1. Rb2Na2SeS (P4mm): r2SCAN+rVV10 electron effective mass in the ab plane 0.29 m₀, conduction-band effective mass along c 0.28 m₀
2. LaP₅ (P2₁/m, no. 11): r2SCAN effective electron mass at 10° to the [101] direction 0.30 m₀, effective electron mass at 4° to the [10−1] direction 0.68 m₀, effective mass of electrons along the crystallographic b axis 1.1 m₀